Simulation summary

The (110) surface of Ra2SrPtO6 (space group Fm-3m) (12.1 Å film) was studied in PET-MAD-S 1.6 (machine-learned potential), where its surface energy σ equals 1.2 J/m2.
Within PBEsol, Au substituting for Ag in Ag2CO3 (space group P21/m) (1 in 12) is found to have an energy of substitution of 0.6 eV.
The (010) surface of Fr2Na3Br5 (space group C2/m) (9.3 Å film) was studied in HSE06, where its ionization energy equals 6.6 eV.
Ga at the Sn position in cubic K2NbSnO6 (potassium niobium tin oxide) (space group Fm-3m) (1/4 substitution) was studied in PBEsol, where its DOS near E_F (about ±0.4 eV) equals 0.584 states/eV per atom.
The (110) facet of tetragonal Sc-Zr-Au compound Sc5ZrAu4 (space group P4/mmm) (slab thickness = 4.7 Å) was studied in HISS, where its calculated energy gap equals 0.0 eV.
The (110) facet of orthorhombic CoNiSi (cobalt nickel silicide) (space group Pnma) (slab thickness = 5.9 Å) was studied in HSE03, where its DOS near E_F (about ±0.2 eV) equals 0.274 states/eV per atom, its near-E_F spin polarization equals -5.66 % and its largest local magnetic moment (spin contribution) equals 1.889 μ_B.
A two-dimensional crystal of GaAl3N3Sb was studied in LDA (remark: doubtful), where its WF equals 4.8 eV.
Te substituting for P in HfP2S6 (space group Fdd2) (1 in 8) was studied in HSE06, where its calculated largest energy gap near the Fermi level equals 1.251 eV, its calculated gap between the highest occupied and lowest unoccupied levels equals 1.233 eV, its M_tot per cell equals 1 μ_B and its largest local magnetic moment (spin contribution) equals 0.192 μ_B.
Cu at the Au position in cubic Ti-Pt-Au compound Ti6PtAu (space group Pm-3) (1/4 substitution) was studied in HSE06 (remark: doubtful: it includes the strain energy of another functional's geometry), where its energy of substitution equals 1.5 eV.
The (100) facet of triclinic Ta-Nb compound Ta8Nb5 (space group P-1) (slab thickness = 15.7 Å) was studied in r²SCAN, where its WF equals 4.1 eV.
Within r²SCAN, tetragonal Mn3GeC (space group I4/mcm) is found to have a magnetization M of 1.5 Bohr magnetons per atom.
orthorhombic Cr-Ir-Rh compound CrIr2Rh (space group Ama2) was studied in MS-B86bl (remark: doubtful: it includes the strain energy of another functional's geometry), where its ΔE_f equals -0.2 eV/atom.
Within HSE06, the neutral K vacancy (14-fold site) in rhombohedral K3Cu3P2 (potassium copper phosphide) (space group R-3m) (32-site supercell, all Δμ = 0 relative to the elemental phases) (remark: doubtful: it includes the strain energy of another functional's geometry) is found to have an E_form of 2.0 eV.
Within r²SCAN, the (110) facet of cubic Li-Nb-Fe-Sn compound LiNbFeSn (space group F-43m) (slab thickness = 4.3 Å) (remark: doubtful) is found to have a magnetization M of 0.5 Bohr magnetons per atom.
Within r²SCAN, a neutral Cr-on-Zn antisite in rhombohedral Zn2CrAl3O8 (zinc chromium aluminum oxide) (space group R-3m) (28-atom simulation cell) is found to have a M_tot per cell of 10 μ_B and a largest local magnetic moment (spin contribution) of 3.192 μ_B.
Within TPSS, O at the H position in trigonal Cs2LiMnH6 (cesium lithium manganese hydride) (space group P-3m1) (16.7% O doping) is found to have a M_tot per cell of 3 μ_B and a largest local magnetic moment (spin contribution) of 2.105 μ_B.